First-principles data

compound & space group & case & method & remark & result \\
\hline
Sr4Li3AgTe4F4 & I-42m & - & PBEsol & - & energy of mixing from SrLiTeF and SrAgTeF in the P4/nmm structure -6.282 meV/atom \\
Rh2SrB2(010) & No. 70 & t_film = 9.3 Å & r2SCAN & - & surface energy 1.63 J/m2 \\
Ga4B3As7 & No. 8 & neutral V(Ga) defect (site 1 of 4), 42-atom supercell, referenced to the pure elements & SevenNet-0 (machine-learned potential) & - & formation energy 0.61 eV \\
Cu4AuZr & No. 216 & neutral Au(Cu) defect, 24-atom supercell & vdW-DF2 & - & density of states within about 0.4 eV of the Fermi level 0.458 states/eV per atom \\
2H-tantalum(IV) sulfide & - & Zr(Ta) defect, site fraction 1/8 & r²SCAN+rVV10 & doubtful: it includes the strain energy of another functional's geometry & substitution energy -0.85 eV \\
Al3Ni2CoRu2 & No. 160 & - & PBEsol & - & formation energy -0.44 eV/atom \\
Au2CuSn3 & P312 & neutral Sn interstitial, 36-atom cell, from the pure elements & SCAN+rVV10 & doubtful: it includes the strain energy of another functional's geometry & formation energy 0.94 eV \\
AgCu2BiF8 & I422 & Fe substituting for Cu, 1 in 4 & HISS & doubtful & calculated widest gap near the Fermi level 2.983 eV \\
Al4NiRu3 & No. 47 & Co(Ni) defect, site fraction 1/4 & MGGAC & - & density of states within about 0.4 eV of the Fermi level 0.558 states/eV per atom \\
CaSc2Zn9 & C2/m & (100) surface, 4.3 Å film & SG4 & doubtful: it includes the strain energy of another functional's geometry & surface energy 1.35 J/m2 \\
Pt3RhCa2Si4 & No. 21 & Ge(Si) defect (site 3 of 3), site fraction 1/12 & HSE06 & - & density of states within about 0.4 eV of the Fermi level 0.283 states/eV per atom \\
CoYGe & No. 129 & neutral V(Ge) defect, 24-atom supercell & r²SCAN+rVV10 & - & density of states within about 0.4 eV of the Fermi level 0.686 states/eV per atom \\